Simulation summary

compound	space group	system	functional	lowest zone-center optical phonon frequency (negative if imaginary) [cm-1]	relative permittivity εr (electronic contribution, averaged over directions)	orientationally averaged refractive index in the long-wavelength limit
delafossite silver aluminate	R-3m, rhombohedral	under biaxial strain of +2.4% in the (10-10) plane, other dimensions fixed	r2SCAN+D4	98.60	5.368	2.317